{"compound": "tetragonal Ga3BP4", "space_group": "P-4m2, #115", "system": "(001)-plane biaxial strain: +1.5%", "method": "GFN1-xTB (tight binding)", "lowest q = 0 optical phonon frequency ν_opt (minus sign if imaginary) [cm^-1]": 74.14}
{"compound": "tetragonal Ta3Au2", "space_group": "I4/mmm, #139", "method": "EAM (force field)", "remark": "doubtful: it relaxed to a cell whose proportions differ from the given one's by over 8%", "lowest q = 0 optical phonon frequency ν_opt (minus sign if imaginary) [cm^-1]": 69.44}
{"compound": "2H-VSe2", "space_group": "P63/mmc", "method": "r2SCAN+D3(BJ)", "lowest q = 0 optical phonon frequency ν_opt (minus sign if imaginary) [cm^-1]": 24.09}
{"compound": "tetragonal NaIn3P2Te2", "space_group": "P-4m2, #115", "method": "HSE06 hybrid DFT", "lowest q = 0 optical phonon frequency ν_opt (minus sign if imaginary) [cm^-1]": 27.89}
{"compound": "cubic Co2GaGe", "space_group": "Fm-3m, #225", "method": "DFT (PBEsol)", "lowest q = 0 optical phonon frequency ν_opt (minus sign if imaginary) [cm^-1]": 188.1}
{"compound": "monoclinic Al2Ga2S5Se", "space_group": "C2, #5", "method": "r2SCAN meta-GGA", "lowest q = 0 optical phonon frequency ν_opt (minus sign if imaginary) [cm^-1]": 84.61}
{"compound": "cubic ScAgCd2", "space_group": "Fm-3m, #225", "method": "HSE03", "lowest q = 0 optical phonon frequency ν_opt (minus sign if imaginary) [cm^-1]": 101.8}
{"compound": "Ba4Pt2ZnCuSb4", "space_group": "Imm2", "system": "-1% uniaxial strain along [001]", "method": "PET-OMat-S (machine-learned potential)", "lowest q = 0 optical phonon frequency ν_opt (minus sign if imaginary) [cm^-1]": -48.47}
{"compound": "hexagonal CaScS2", "space_group": "P63/mmc, #194", "method": "DFT (PBEsol)", "lowest q = 0 optical phonon frequency ν_opt (minus sign if imaginary) [cm^-1]": 93.74, "phonon contribution to the basal-plane electrical resistivity at 300 K [uOhm cm]": 27.71, "phonon-induced electrical resistivity in the c direction at 300 K [uOhm cm]": 26.27, "electron-phonon interaction constant lambda": 0.319, "300 K electron mean free path [nm]": 6.558}
{"compound": "tetragonal In5GaS8", "space_group": "I-4, #82", "system": "+2% [110] uniaxial strain, lateral dimensions fixed", "method": "PET-OMAD-S (machine-learned potential)", "lowest q = 0 optical phonon frequency ν_opt (minus sign if imaginary) [cm^-1]": 32.80}
{"compound": "rhombohedral CdIn4P4S", "space_group": "R3m, #160", "method": "r2SCAN meta-GGA", "lowest q = 0 optical phonon frequency ν_opt (minus sign if imaginary) [cm^-1]": 36.76, "mean κ_lat (T = 300 K) [W/mK]": 21.66, "in-plane (⊥ c) lattice thermal conductivity at 300 K [W/mK]": 24.23, "average lattice thermal conductivity of the isotopically pure crystal at 300 K [W/mK]": 22.19}
{"compound": "orthorhombic VRh", "space_group": "Cmmm, #65", "system": "uniaxial [001] strain of +1.6%", "method": "GAM", "lowest q = 0 optical phonon frequency ν_opt (minus sign if imaginary) [cm^-1]": 146.1}